Computed values

crystal	space group	theory	result
Ag₂SiTeSe₂	Imm2, no. 44	DFT (r2SCAN)	ρ 5.478 g/cm^3; average nearest-neighbor distance 2.440 angstrom; average bond length from Te to its 4 closest atoms 2.712 angstrom; average bond length from Se to its 4 closest atoms 2.545 angstrom
La₁₀N₂O₄Se₇S	Cm, no. 8	DFT (r2SCAN)	ρ 6.045 g/cm^3; average nearest-neighbor distance 2.613 angstrom; cell parameter a 16.22 angstrom; unit-cell edge length b 4.151 angstrom; lattice constant c 17.20 angstrom; β angle of the conventional unit cell 101.4 deg
In₄GaAs₂N₃	C2/m, no. 12	DFT (r2SCAN)	ρ 7.206 g/cm^3; average nearest-neighbor distance 2.276 angstrom; cell parameter a 10.68 angstrom; unit-cell edge length b 4.753 angstrom; lattice constant c 8.212 angstrom; β angle of the conventional unit cell 127.1 deg
La₃Pt₃InGaSn	Pm, no. 6	DFT (r2SCAN)	ρ 10.39 g/cm^3; average nearest-neighbor distance 2.887 angstrom; cell parameter a 7.546 angstrom; unit-cell edge length b 4.189 angstrom; lattice constant c 7.593 angstrom; β angle of the conventional unit cell 119.6 deg
Rb₂Al₂SeS₃	P1, no. 1	hybrid DFT (HSE06)	ρ 2.750 g/cm^3; average nearest-neighbor distance 2.578 angstrom; cell parameter a 5.826 angstrom; unit-cell edge length b 7.061 angstrom; lattice constant c 7.065 angstrom; average bond length from S to its 2 closest atoms 2.251 angstrom
BaSr₃Pd₂Ag₆Ga₈	Fmm2, no. 42	DFT (r2SCAN)	ρ 6.924 g/cm^3; average nearest-neighbor distance 2.763 angstrom; cell parameter a 9.040 angstrom; unit-cell edge length b 9.054 angstrom; lattice constant c 21.31 angstrom; average bond length from Ba to its 18 closest atoms 3.576 angstrom
Zr₃Co₃Zn₂Hg	Amm2, no. 38	DFT (PBEsol)	ρ 9.281 g/cm^3; average nearest-neighbor distance 2.511 angstrom; cell parameter a 3.340 angstrom; unit-cell edge length b 12.13 angstrom; lattice constant c 6.907 angstrom; average bond length from Zn to its 12 closest atoms 2.810 angstrom
In₂TeS₄	C2/m, no. 12	HSE06+D3	ρ 4.204 g/cm^3; average nearest-neighbor distance 2.469 angstrom; cell parameter a 12.57 angstrom; unit-cell edge length b 3.887 angstrom; lattice constant c 9.548 angstrom; β angle of the conventional unit cell 124.7 deg
SrCa₂PdAl₃Ge₂	Amm2, no. 38	DFT (r2SCAN)	ρ 4.336 g/cm^3; average nearest-neighbor distance 2.798 angstrom; cell parameter a 4.448 angstrom; unit-cell edge length b 12.28 angstrom; lattice constant c 7.018 angstrom; average bond length from Ca to its 15 closest atoms 3.327 angstrom
Ir₄Bi₄Te₃S	R3, no. 146	hybrid DFT (HSE06)	ρ 12.54 g/cm^3; average nearest-neighbor distance 2.629 angstrom; cell parameter a 9.066 angstrom; lattice constant c 11.27 angstrom; average bond length from Te to its 4 closest atoms 2.694 angstrom; average bond length from S to its 4 closest atoms 2.597 angstrom
Pt₄CoNi₃Ga₄	P1̄, no. 2	DFT (r2SCAN)	ρ 13.41 g/cm^3; average nearest-neighbor distance 2.553 angstrom; cell parameter a 4.549 angstrom; unit-cell edge length b 6.167 angstrom; lattice constant c 6.486 angstrom; average bond length from Ni to its 12 closest atoms 2.664 angstrom
Ge₅Sb₃	Pm3̄m, no. 221	DFT (r2SCAN)	ρ 6.585 g/cm^3; average nearest-neighbor distance 2.842 angstrom; cell parameter a 5.685 angstrom; average bond length from Sb to its 3 closest atoms 2.842 angstrom; average bond length from Ge to its 3 closest atoms 2.842 angstrom
RbLiH₂BrCl₃	P1, no. 1	DFT (PBEsol)	ρ 2.486 g/cm^3; average nearest-neighbor distance 1.896 angstrom; cell parameter a 5.754 angstrom; unit-cell edge length b 6.358 angstrom; lattice constant c 6.375 angstrom; average distance between each Cl atom and its closest neighbour 1.539 angstrom
BeCdSi₂P₄	I4̄, no. 82	DFT (r2SCAN)	ρ 3.315 g/cm^3; average nearest-neighbor distance 2.271 angstrom; cell parameter a 5.374 angstrom; lattice constant c 10.46 angstrom; average bond length from Si to its 4 closest atoms 2.259 angstrom
Zr₃Ti₃Sn₂	Pm, no. 6	DFT (r2SCAN)	ρ 6.690 g/cm^3; average nearest-neighbor distance 2.921 angstrom; cell parameter a 5.588 angstrom; unit-cell edge length b 4.913 angstrom; lattice constant c 5.919 angstrom; β angle of the conventional unit cell 90.54 deg
Mg4SnGeO8	F-43m	hybrid DFT (HSE06)	ρ 4.641 g/cm^3; average nearest-neighbor distance 1.914 angstrom; cell parameter a 8.416 angstrom; average bond length from Ge to its 4 closest atoms 1.797 angstrom; average bond length from Sn to its 4 closest atoms 1.942 angstrom
Ni₂AsPO₈	Imm2, no. 44	DFT (r2SCAN)	ρ 5.495 g/cm^3; average nearest-neighbor distance 1.749 angstrom; cell parameter a 6.171 angstrom; unit-cell edge length b 6.177 angstrom; lattice constant c 5.569 angstrom; average bond length from As to its 6 closest atoms 1.856 angstrom
Sr₂Ca₂S₃O	Imm2, no. 44	hybrid DFT (HSE06)	ρ 3.289 g/cm^3; average nearest-neighbor distance 2.641 angstrom; cell parameter a 5.680 angstrom; unit-cell edge length b 5.796 angstrom; lattice constant c 11.28 angstrom; average bond length from O to its 6 closest atoms 2.732 angstrom
Ta₂Mo₂WCrN₆	Cm, no. 8	DFT (r2SCAN)	ρ 12.06 g/cm^3; average nearest-neighbor distance 2.138 angstrom; cell parameter a 14.78 angstrom; unit-cell edge length b 2.866 angstrom; lattice constant c 5.681 angstrom; β angle of the conventional unit cell 90.09 deg
IrSn₂Pb₂	Pnc2, no. 30	DFT (r2SCAN)	ρ 11.13 g/cm^3; average nearest-neighbor distance 2.804 angstrom; cell parameter a 5.894 angstrom; unit-cell edge length b 6.546 angstrom; lattice constant c 6.526 angstrom; average bond length from Sn to its 2 closest atoms 2.747 angstrom
CeU₃B₃C₅	Pmm2, no. 25	DFT (r2SCAN)	ρ 10.97 g/cm^3; average nearest-neighbor distance 1.814 angstrom; cell parameter a 3.280 angstrom; unit-cell edge length b 3.679 angstrom; lattice constant c 11.88 angstrom; average bond length from U to its 11 closest atoms 2.612 angstrom
Cd₂Hg₄Zn₆Te₅Se₇	C2, no. 5	DFT (r2SCAN)	ρ 6.394 g/cm^3; average nearest-neighbor distance 2.575 angstrom; cell parameter a 8.573 angstrom; unit-cell edge length b 36.86 angstrom; lattice constant c 6.061 angstrom; β angle of the conventional unit cell 134.9 deg
ZrTa₃Si₄C₈	P1, no. 1	DFT (r2SCAN)	ρ 7.271 g/cm^3; average nearest-neighbor distance 1.936 angstrom; cell parameter a 5.856 angstrom; unit-cell edge length b 5.949 angstrom; lattice constant c 6.541 angstrom; average bond length from Ta to its 5 closest atoms 2.189 angstrom
Au₄In₄SnBi₃	Pm, no. 6	DFT (r2SCAN)	ρ 10.57 g/cm^3; average nearest-neighbor distance 2.810 angstrom; cell parameter a 7.897 angstrom; unit-cell edge length b 4.527 angstrom; lattice constant c 9.182 angstrom; β angle of the conventional unit cell 107.5 deg
Mo3WPt4	Fmm2	DFT (r2SCAN)	ρ 17.09 g/cm^3; average nearest-neighbor distance 2.735 angstrom; cell parameter a 5.471 angstrom; unit-cell edge length b 8.966 angstrom; lattice constant c 9.919 angstrom; average bond length from Mo to its 12 closest atoms 2.782 angstrom
Ga₄Te₅Se	P1, no. 1	hybrid DFT (HSE06)	ρ 5.304 g/cm^3; average nearest-neighbor distance 2.539 angstrom; cell parameter a 7.189 angstrom; unit-cell edge length b 7.222 angstrom; lattice constant c 7.242 angstrom; average bond length from Se to its 2 closest atoms 2.366 angstrom
SrScAgTe₃	Cmcm, no. 63	hybrid DFT (HSE06)	ρ 5.912 g/cm^3; average nearest-neighbor distance 2.893 angstrom; cell parameter a 4.342 angstrom; unit-cell edge length b 14.53 angstrom; lattice constant c 11.10 angstrom; average bond length from Ag to its 4 closest atoms 2.757 angstrom
U₄Co₃PtSn₂	Amm2, no. 38	DFT (PBEsol)	ρ 14.10 g/cm^3; average nearest-neighbor distance 2.661 angstrom; cell parameter a 3.418 angstrom; unit-cell edge length b 10.36 angstrom; lattice constant c 10.38 angstrom; average bond length from Co to its 9 closest atoms 2.763 angstrom
Ag₂SiSSe₂	Cmc2₁, no. 36	hybrid DFT (HSE06)	ρ 5.069 g/cm^3; average nearest-neighbor distance 2.344 angstrom; cell parameter a 12.30 angstrom; unit-cell edge length b 7.231 angstrom; lattice constant c 6.392 angstrom; average bond length from Ag to its 4 closest atoms 2.665 angstrom
Ta₅WPt₂	P4̄m2, no. 115	DFT (r2SCAN)	ρ 18.04 g/cm^3; average nearest-neighbor distance 2.634 angstrom; cell parameter a 5.144 angstrom; lattice constant c 5.143 angstrom; average bond length from W to its 14 closest atoms 2.988 angstrom; average bond length from Ta to its 14 closest atoms 2.990 angstrom
K₃NaH₄S₄	P1, no. 1	DFT (PBEsol)	ρ 1.349 g/cm^3; average nearest-neighbor distance 1.917 angstrom; cell parameter a 4.531 angstrom; unit-cell edge length b 8.178 angstrom; lattice constant c 9.059 angstrom; average bond length from K to its 8 closest atoms 3.320 angstrom
Rb₄K₂AsBi	P3m1, no. 156	hybrid DFT (HSE06)	ρ 3.167 g/cm^3; average nearest-neighbor distance 3.543 angstrom; cell parameter a 6.267 angstrom; lattice constant c 10.85 angstrom; average bond length from K to its 3 closest atoms 3.746 angstrom; average bond length from Rb to its 3 closest atoms 3.698 angstrom